| compound | space group | system | method | ¹⁴N principal hyperfine coupling constant (smallest in magnitude) [MHz] | intermediate-magnitude principal value of the ¹⁴N hyperfine tensor [MHz] | largest-magnitude principal value of the ¹⁴N hyperfine tensor [MHz] | core-polarization contribution to the ¹⁴N isotropic hyperfine coupling constant [MHz] |
|---|---|---|---|---|---|---|---|
| wurtzite AlN | P63mc | Ga on Al's site next to a vacancy of Al, charge -1, spin 1, about C1 symmetry, nucleus: N with 3 Al at 1.80 to 1.82 Å, 3.45 Å from the atom with the most spin | HSE06 hybrid DFT | 0.97 | 1.36 | 7.89 | -2.32 |